## bond-breaking step that turns adsorbed CHCHNH into adsorbed CHCHN plus hydrogen adatom on Co/Si-terminated CoSi2(110)
rev-vdW-DF2 results
remark: this method missed its lab check
transition-state energy relative to the adsorbed reactant: 1.43 eV

## reaction MoO2(acac)2* → MoO2(acac)* + acac* on Mo(110) precovered with 14.3 Zn per nm², 1.75 nm² cell, acac: acetylacetonate
optB88-vdW//rev-vdW-DF2 results
remark: the same calculation in rev-vdW-DF2 missed its lab check on clean surfaces' barriers; DFT didn't follow the whole path
transition-state energy relative to the adsorbed reactant: 1.02 eV
transition-state energy referenced to the vapor-phase reactant: -0.93 eV

## the reaction Rh(C2H4)2(acac)* → Rh(C2H4)2* + acac* on Rh(111) precovered with 7.6 CO per nm², 1.57 nm² cell, acac: acetylacetonate
rev-vdW-DF2 results
remark: this method missed its lab check on clean surfaces' barriers; the barrier may be far too high, as the path may not begin at the reactant's lowest pose; DFT didn't follow the whole path
transition-state energy relative to the adsorbed reactant: 1.13 eV
transition-state energy referenced to the vapor-phase reactant: -0.66 eV
change in transition-state energy from the clean surface, with both energies relative to the gas: 1.36 eV

## dissociation step *CCHCHCC → *CHCHCC + *C on the (110) facet of RuAl terminated by both Al and Ru
optB88-vdW//rev-vdW-DF2 results
remark: the same calculation in rev-vdW-DF2 missed its lab check
transition-state energy relative to the adsorbed reactant: 1.45 eV

## elementary step HCHO* ⟶ HCO* + H* on a Ru(0001) surface precovered with 4-isopropyltoluene at 0.6 nm⁻², 1.59 nm² cell, cymene: p-cymene
r2SCAN+rVV10//rev-vdW-DF2 results
remark: the same calculation in rev-vdW-DF2 missed its lab check on clean surfaces' barriers
transition-state energy relative to the adsorbed reactant: 0.10 eV

## decomposition of surface-bound HCOO to surface-bound CO2 and hydrogen adatom on Ir(100)
rev-vdW-DF2 results
remark: this method missed its lab check
transition-state energy relative to the adsorbed reactant: 0.82 eV

## the reaction Al(C2H5)Cl* → Al(C2H5)* + Cl* on Al/Cu-terminated η2-CuAl(001) (axes b < c < a)
r2SCAN+rVV10//rev-vdW-DF2 results
remark: the same calculation in rev-vdW-DF2 missed its lab check
transition-state energy relative to the adsorbed reactant: 0.62 eV

## reaction Zr(MeCp)2(CH3)* → Zr(MeCp)(CH3)* + (MeCp)* on Si-terminated ZrSi2(021) (axes c < a < b)
rev-vdW-DF2 results
remark: this method missed its lab check; DFT didn't follow the whole path; further bonds break past the saddle
transition-state energy relative to the adsorbed reactant: 0.94 eV

## decomposition of adsorbed SiF(CH3)3 to adsorbed SiF(CH3)2 and adsorbed CH3 on the Pt(111) surface
optB88-vdW//rev-vdW-DF2 results
remark: the same calculation in rev-vdW-DF2 missed its lab check
transition-state energy relative to the adsorbed reactant: 1.06 eV
transition-state energy referenced to the vapor-phase reactant: 0.48 eV

## reaction Ni(iPr-amd)2* → Ni(CH3CH(CH3)NC(CH2)NCH(CH3)CH3)(iPr-amd)* + H* on Ni/Si-terminated NiSi(111) precovered with 2.6 H per nm², 1.54 nm² cell, iPr-amd: N,N'-diisopropylacetamidinate
r2SCAN+rVV10//rev-vdW-DF2 results
remark: the same calculation in rev-vdW-DF2 missed its lab check on clean surfaces' barriers; the layer rearranges into a higher form than its reference, and a lower one may exist; the barrier may be far too high, as the path may not begin at the reactant's lowest pose
transition-state energy relative to the adsorbed reactant: 1.75 eV

## Me-amd loss from adsorbed Al(Me-amd)I2 on Al-terminated NiAl(100), giving adsorbed AlI2 and adsorbed Me-amd, Me-amd: N,N'-dimethylacetamidinate
RPBE//rev-vdW-DF2 results
remark: a bond is so stretched that an adsorbate may be little more than its pieces; the surface itself rearranges; only an estimate, as no saddle converged; further bonds break past the saddle
transition-state energy relative to the adsorbed reactant: 1.03 eV

## surface reaction CCCHCHCC_ads → CHCHCC_ads + C2_ads at the Si/Ti-terminated (0001) surface of Ti5Si3
optB88-vdW//rev-vdW-DF2 results
remark: the same calculation in rev-vdW-DF2 missed its lab check; the program warned about an electronic state
transition-state energy relative to the adsorbed reactant: 1.12 eV

## SiH3N(CH3)2* dissociation to SiH2N(CH3)2* + H* over Si-precovered, Si-terminated NbSi2(10-12) (13.7 adatoms/nm²), 1.53 nm² cell
optB88-vdW//rev-vdW-DF2 results
remark: the same calculation in rev-vdW-DF2 missed its lab check on clean surfaces' barriers; the surface itself rearranges; the layer has a lower arrangement that the search missed; the barrier may be too high, as the path starts above the reactants' lowest state
transition-state energy relative to the adsorbed reactant: 1.01 eV

## C2H6* → C2H5* + H* on Al/Cu-terminated θ-CuAl2(101)
r2SCAN+rVV10//rev-vdW-DF2 results
remark: the same calculation in rev-vdW-DF2 missed its lab check
transition-state energy relative to the adsorbed reactant: 1.46 eV
transition-state energy referenced to the vapor-phase reactant: 1.26 eV

## bond-breaking step SiI3CH3* → CH3* + SiI3* on C54-TiSi2(131) (a < b < c) terminated in Si/Ti
optB88-vdW//rev-vdW-DF2 results
remark: the same calculation in rev-vdW-DF2 missed its lab check; an adsorbate has partly split; it probably has a faster way to split; only an estimate, as no saddle converged
transition-state energy relative to the adsorbed reactant: 0.66 eV

## the reaction AlHF* → AlH* + F* on Al-terminated Ni2Al3(10-11)
optB88-vdW//rev-vdW-DF2 results
remark: the same calculation in rev-vdW-DF2 missed its lab check
transition-state energy relative to the adsorbed reactant: 0.26 eV